DFT results

ScRhCuSi<sub>2</sub> in I-4m2 was studied in SOGGA (remark: doubtful: it includes the strain energy of another functional's geometry), where its enthalpy of formation equals -0.80 eV atom⁻¹.
Within DFT (r2SCAN), substitutional germanium on the tellurium site (site 1 of 5) in Ga<sub>7</sub>Te<sub>10</sub> in R32 (1 in 20) (remark: doubtful: it includes the strain energy of another functional's geometry) is found to have a substitution energy E<sub>sub</sub> of 2.06 eV.
ordered Rb<sub>0.5</sub>K<sub>2.5</sub>As (11-20) in P3m1 (8.7 Å film) was studied in hybrid DFT (HSE06), where its theoretical bandgap equals 0.20 eV.
Fe<sub>4</sub>CoGa in Cm was studied in DFT (r2SCAN), where its average bond length from Co to its 12 closest atoms equals 2.607 angstrom and its average bond length from Fe to its 12 closest atoms equals 2.613 angstrom.
Within DFT-PBEsol, Ba<sub>2</sub>SnBi<sub>2</sub> (100) in P4/mbm (16.8 Å film) is found to have an electronic DOS in a window of about ±0.2 eV centered on the Fermi energy of 0.440 states/eV per atom.
Within hybrid DFT (HSE06), Fr<sub>4</sub>CuBr<sub>3</sub> in Cmmm is found to have an enthalpy of formation of -1.29 eV atom⁻¹.
Within DFT-PBEsol, NaCa<sub>3</sub>Bi<sub>2</sub>H (100) in Immm (4.6 Å film) is found to have an EA of 2.17 eV.
Within MACE-MPA-0 (machine-learned potential), GdBiO<sub>3</sub> in Cm is found to have a bulk modulus K of 62 GPa.